Formula	Case	Theory	Remark	Result
F adatom on amorphous SiO2 with 4.1 OH/nm²	coverage 0.69 per nm²	r2SCAN+rVV10	this method missed its lab check; one small patch, and a learned potential made the glass; the surface is metastable, as it has a lower form; a bond of the surface opens	adsorbate binding energy Eb (more negative = stronger binding) -2.01 eV; adsorption energy relative to ½ F2 -1.15 eV
adsorbed iodine atom on HfSi(210) with Si termination (unit cell with b < c < a)	-	RPBE//rev-vdW-DF2	the same calculation in rev-vdW-DF2 missed its lab check	adsorption energy ΔE_ads (exothermic negative) -2.48 eV; formation energy relative to HI(g) and H2(g) -1.44 eV
NH2 adsorbed on a free monolayer of h-BN	coverage 0.74 per nm², intact	HSE06-D3//r2SCAN+rVV10	not checked against measurements	adsorbate binding energy Eb (more negative = stronger binding) -0.13 eV
adsorbed ZrCl4 on the hydroxylated (-111) surface of monoclinic HfO2, with 2.3 terminal and 2.3 bridging OH groups per nm²	coverage 0.76 per nm², intact	r2SCAN+rVV10	not checked against measurements; at best metastable, as a reacted form is lower in r2SCAN+rVV10; a bond of the surface opens	adsorbate binding energy Eb (more negative = stronger binding) -3.03 eV
AlMe2Cl adsorbed on bare wurtzite ZnO(10-10)	coverage 0.75 per nm², intact	r2SCAN+rVV10	not checked against measurements; counts from the monomer, though the vapour can be largely dimers; at best metastable, as a reacted form is lower in r2SCAN+rVV10	adsorbate binding energy Eb (more negative = stronger binding) -2.87 eV
Mo(CO)6-adsorbed hydroxylated anatase TiO2 (001) surface, 4.7 terminal OH groups/nm²	coverage 0.78 per nm², intact	RPBE-D3//r2SCAN+rVV10	not checked against measurements; the real surface's reconstruction is left out	adsorbate binding energy Eb (more negative = stronger binding) -0.57 eV
CH4 on the Al/Rh-terminated (110) surface of RhAl	-	optB88-vdW//rev-vdW-DF2	the same calculation in rev-vdW-DF2 missed its lab check	adsorption energy ΔE_ads (exothermic negative) -0.16 eV
Ru(acac)3 adsorbed on Ru(0001) precovered with 1.3 acac per nm²	1.59 nm² cell, acac: acetylacetonate	r2SCAN+rVV10//rev-vdW-DF2	the same calculation in rev-vdW-DF2 missed its lab check on clean surfaces	adsorption energy ΔE_ads (exothermic negative) -2.99 eV; coverage-induced change in adsorption energy from the clean surface (positive if weaker) 0.81 eV
ClF3 adsorbed on H-terminated Si(111), with one H on each top Si atom	coverage 0.87 per nm², intact	r2SCAN+rVV10	not checked against measurements; at best metastable, as a reacted form is lower in r2SCAN+rVV10	adsorbate binding energy Eb (more negative = stronger binding) -0.34 eV
adsorbed CO on a fluorinated α-Al2O3 (0001) surface carrying 15.3 bridging F atoms per nm²	coverage 0.73 per nm², intact	RPBE-D3//r2SCAN+rVV10	not checked against measurements	adsorbate binding energy Eb (more negative = stronger binding) -0.12 eV
MoCl3 on Mo(110)	-	rev-vdW-DF2	this method missed its lab check; some starts fell apart, so it may be short-lived	adsorption energy ΔE_ads (exothermic negative) -4.92 eV; ΔEf (vs. Mo(s), HCl(g), H2(g)) -3.84 eV
atomic O adsorbed on fluorinated hexagonal La2O3(0001), with 15.0 F per nm²	coverage 0.83 per nm²	r2SCAN+rVV10	not checked against measurements; the clean slab may have lower forms; one of several forms of this termination; the surface is metastable, as it has a lower form; a bond of the surface opens	adsorbate binding energy Eb (more negative = stronger binding) -2.85 eV; adsorption energy relative to ½ O2 -0.01 eV
Al(CH3CH(CH2)CH3)2(EtCp) adsorbed on Al/Ni-terminated NiAl(110)	-	RPBE//rev-vdW-DF2	the same calculation in rev-vdW-DF2 missed its lab check; some starts fell apart, so it may be short-lived	adsorption energy ΔE_ads (exothermic negative) 0.87 eV; ΔEf (vs. Al(s), CH4(g), H2(g)) 15.35 eV
Si2H6 on β-Si3N4(0001) with surface coverages of 6.0 OH/nm² and 6.0 NH/nm²	coverage 0.67 per nm², intact	rev-vdW-DF2//r2SCAN+rVV10	not checked against measurements; the surface is metastable, as it has a lower form	adsorbate binding energy Eb (more negative = stronger binding) -0.32 eV
Ru(CO)4 adsorbed on Ru/Si-terminated CsCl-type RuSi(110) precovered with 10.3 H per nm²	0.97 nm² cell	optB88-vdW//rev-vdW-DF2	the same calculation in rev-vdW-DF2 missed its lab check on clean surfaces; the layer rearranges into a higher form than its reference, and a lower one may exist; it may split as it lands	adsorption energy ΔE_ads (exothermic negative) -2.80 eV; coverage-induced change in adsorption energy from the clean surface (positive if weaker) 0.44 eV
SiPh(OMe)3 adsorbed on bare Cu2O(111)	coverage 0.81 per nm², intact	r2SCAN+rVV10	not checked against measurements; the surface is metastable, as it has a lower form	adsorbate binding energy Eb (more negative = stronger binding) -2.48 eV